{"formula": "near-interfacial V_O defect with one N atom added, a-HfO2 on a-SiO2", "case": "1.2 Å into the amorphous HfO2 from interface 1", "xc": "r2SCAN", "remark": "one site in one model; not checked against measurements", "dissociation energy for release of a free N atom, defect charge q = 0 in both initial and final states [eV]": 6.06, "binding energy with respect to atomic N (positive = exothermic binding) at E_F = E_C of amorphous HfO2 [eV]": 9.29}